First-principles data

According to RPBE//r2SCAN+rVV10, the ligand transfer F* + AlCl(CH3)2 → Cl* + AlF(CH3)2, which hands Cl to a top La atom (originally bonded to 9 F; already with 1 Cl in place of as many F) on (0001)-oriented LaF$_{3}$ surface (1.33 nm² surface cell) (remark: r2SCAN+rVV10 missed its lab check on barriers; a higher saddle may lie on the way; a lower path may exist; a more strongly bound state lies off this path; other bonds change too; the ligand ends on another atom; the products lie above the transition state; the saddle covers only part of the step; the saddle may be that of another motion) has a maximum energy climb along the path through desorption, from any state to a later one of 0.49 eV.

According to PBEsol on HSE06 geometries, La on Hf's site next to Si on Hf's site in HfSiO4 (space group I41/amd) (charge -2, spin 1/2, about C1 symmetry) has a N↑ − N↓ summed over all Hf atoms of 0.01 electrons, a N↑ − N↓ summed over all La atoms of 0.00 electrons, a N↑ − N↓ summed over all O atoms of 0.38 electrons and a N↑ − N↓ summed over all Si atoms of 0.60 electrons.

According to TASK, substitutional B on the Si site with added H near the Si$_{4}$O$_{5}$N$_{2}$/Si(001) interface (distance from interface 1 into the Si: 3.5 Å) (remark: one site in one model; one charge is only metastable; the same calculation in HSE06 missed its lab check) has a 0/-1 trap level above the silicon valence band edge of 1.21 eV.

At the transition-state theory on HSE06-D3(BJ)//r2SCAN+rVV10 level, the etch step COF2(g) → COF (on 1 O) + F (on 1 W) (COF2 breaking its C-F bond) on bare (001) surface of monoclinic WO$_{3}$ (1.08 nm² surface cell) (remark: not checked against measurements) shows a log10 of the rate in s⁻¹ at which a free site reacts over the barrier with the gas at 1 Torr, 25 °C of -14.8, a log10 of the rate in s⁻¹ at which a free site reacts over the barrier with the gas at 1 Torr, 250 °C of -8.3, a log10 of the rate in s⁻¹ at which a free site reacts over the barrier with the gas at 1 Torr, 600 °C of -4.7, a common logarithm of the elementary-step rate constant in s⁻¹ at 25 °C, referenced to the adsorbed state of -12.8, a common logarithm of the elementary-step rate constant in s⁻¹ at 250 °C, referenced to the adsorbed state of -2.3 and a common logarithm of the elementary-step rate constant in s⁻¹ at 600 °C, referenced to the adsorbed state of 3.4.

At the PBEsol on r2SCAN+rVV10 geometries level, the short-circuited RuO$_{2}$(100)/Pca2_1-Hf$_{0.5}$Zr$_{0.5}$O$_{2}$(001)/RuO$_{2}$(100) heterostructure with each electrode terminated by its O plane (10 cation planes thick, ordered alloy, rutile RuO2 strained to fit the film, abrupt single-domain model, polarization counted from cubic fluorite) (remark: not checked against measurements; sensitive to spin) shows a normal component of the electric field within the film (negative if directed against the polarisation) of -6.5 MV/cm.

According to ωB97M-V//r2SCAN+rVV10, the reaction Sn(OiPr)* + iPrOH(g) → Sn(OiPr)2* + H* (on O) at a top Sn atom (originally bonded to 5 O) on bare rutile-phase SnO$_{2}$(110) slab (1.29 nm² surface cell) (remark: not checked against measurements; a state may be metastable; sensitive to the slab's thickness) has a ligand-uptake reaction energy of -0.16 eV.

At the HSE06 level, Ge on In's site next to Zn on In's site in bixbyite In2O3 (space group Ia-3) (in its lowest form at each charge) (remark: not checked against measurements) shows a relaxation volume ΔV$_{rel}$ of the 0 charge state of -14.0 Å3, a (dE_f/dε_∥)_min over orientations, (001) biaxial strain, tension positive, q = 0 of 134 meV/%, a (dE_f/dε_∥)_max over orientations, (001) biaxial strain, tension positive, q = 0 of 164 meV/%, a strain derivative of the defect formation energy for uniaxial stress along [110] (tensile strain positive), charge state 0, minimum over defect orientations of 27 meV/% and a rate of change of the formation energy with uniaxial-stress tensile strain along [110], q = 0, highest value over orientations of 84 meV/%.

At the HISS level, the In$_{Ge}$-Al$_{Ge}$ associate in α-germanium (spin magnetic moments of 0 and 1 μB in charge states 0 and -1, respectively) (remark: the pair isn't bound at some charges) shows a configuration-coordinate difference ΔQ between the q = 0 and q = -1 equilibrium geometries of 2.29 amu^½ Å and a maximum ionic displacement between the 0 and -1 charge states of 0.16 angstrom.

According to HSE06-D3(BJ)//r2SCAN+rVV10 with a ωB97M-V cluster correction, the etch step (*Si)SiCl3 + *Ge-Cl → *Si-*Ge + SiCl4(g), where the two that stay were already bonded before the step (SiCl4 leaving, with a neighbour's Cl; once the site has reacted with 2 HCl) on (2×1)-reconstructed Si$_{0.5}$Ge$_{0.5}$(100) surface with each dimer atom terminated by one chlorine atom (Si site with initial bond lengths Si–Cl 2.04, 2.04, 2.04 Å and Si–Si 2.38 Å, 2.38 Å bond cleaved, 1.22 nm² cell) (remark: not checked against measurements; includes the strain of a crowded layer; may include the relief of strain in an etched pit; one random arrangement of the alloy) has an energy of reaction to the adsorbed products, before desorption of 0.56 eV.

According to PW6B95-D3(BJ)//ωB97X-D3(BJ), the gas-phase reaction SiCl$_{3}$NH$_{2}$ + NH$_{3}$ → SiCl$_{2}$(NH$_{2}$)$_{2}$ + HCl (remark: the same calculation in ωB97M-V missed its lab check on activation energies) has an enthalpic barrier at 298 K from infinitely separated reactants along the singlet reaction path of 33.1 kJ mol⁻¹.

According to r2SCAN + transition-state theory with a kT/h prefactor, a regular O atom near the interface of amorphous SiO2 on rutile SnO2(101) (3.7 Å into the amorphous SiO2 from interface 1, total charge +1, reaction: O-H → H on another O, sought towards the channel's middle) (remark: one path at one site in one model; a higher saddle may be missing; not checked against measurements) has a log10 k$_{r}$ (s⁻¹, ZPE-corrected, T = 125 °C) of -1.9 and a log10 k$_{r}$ (s⁻¹, ZPE-corrected, T = 400 °C) of 4.4.

According to HSE06, interstitial N in luzonite Ga3AlAs4 (space group P-43m) (an ordered alloy) (remark: a lower state may be missing; this method missed its lab check) has a lowest charge state that is stable of -1 e.